Calculated properties

1. DyTaO$_4$ (P2/c, #13): PBEsol shortest distance from Dy to its first shell of neighbours 2.282 Å, longest distance from Dy to its first shell of neighbours 2.505 Å